First-principles data

CoZrSi (space group Pnma), (001)-oriented surface, 10.6 Å thick
functional: SG4
DOS within ~0.2 eV of E_F: 0.878 states/eV per atom

Zr₂N₂Se (space group P6₃/mmc), (101̄1)-oriented surface, 6.1 Å thick
functional: DFT-HSE06
computed minimum direct energy gap: 1.732 eV

ScAcTeO₆ (space group P312), neutral O vacancy, 27-atom supercell, elemental reference states
functional: DFT-HSE06
remark: doubtful: it includes the strain energy of another functional's geometry
E_f: 3.42 eV

Cu₂Y₃Mg₄ (space group C2/m), (100)-oriented surface, 7.7 Å thick
functional: MS1
remark: doubtful
DOS within ~0.2 eV of E_F: 0.894 states/eV per atom

SnInBr₃ (space group R3̄), (0001)-oriented surface, 14.2 Å thick
functional: HLE17
EA: 3.20 eV

Ga₇P₆Sb (space group R3m)
functional: DFT-HSE06
computed largest energy gap near the Fermi level: 0.635 eV
computed occupied-unoccupied gap: 0.635 eV

V₂Mo₂S₇Se (space group P1), Mo-site Bi (next to 5 S and 1 Se), 1-in-4 replacement
functional: GAM
DOS within ~0.4 eV of E_F: 0.525 states/eV per atom

H₂MnAsO₅ (space group C2/c), neutral Li at an interstitial site, 36-atom supercell, elemental reference states
functional: DFT-PBEsol
remark: not the ground state
E_f: -1.96 eV

Li₂NaKS₂ (space group P4mm), neutral S vacancy (site 2 of 2), cell size N_atoms = 24
functional: DFT-r2SCAN
mean outward relaxation of the nearest neighbours around the defect: 0.041 Å
largest host-atom relaxation distance: 0.099 Å

VHfSi₂O₇ (space group C2), O-site F (site 1 of 4), 1-in-21 replacement
functional: DFT-HSE06
computed largest energy gap near the Fermi level: 2.485 eV
computed occupied-unoccupied gap: 0.095 eV
total spin moment per cell: 8 μ_B
largest single-site spin moment (m_max): 2.669 μ_B

Nb2RhCo2 (space group P4/mbm)
functional: TM
DOS within ~0.4 eV of E_F: 0.892 states/eV per atom

GaCa₂GeAs (space group P2₁/m)
functional: DFT-PBEsol
remark: without LO-TO splitting
highest optical phonon frequency at Γ: 284 1/cm